DFT results

Within r2SCAN+rVV10, the band of the Si-O stretch of O bonded to Hf and Si (mixed with the Hf-O stretch of O bonded to Hf and Si; one mode per cell) at the reacting site before the step Hf-O-H* + ZnEt2 → Hf-O-ZnEt* + C2H6 (earlier: HfCl4 binds at O-H and loses Cl as HCl, then H2O replaces the grafted group's Cl with OH, releasing HCl (three times)) on α-cristobalite SiO<sub>2</sub>(101) surface with 4.9 single silanol groups per nm² (1.6 nm² per periodic cell) (remark: not checked against measurements) is found to have an absolute IR intensity A per cell (E-field perpendicular to the surface) of 400 km/mol.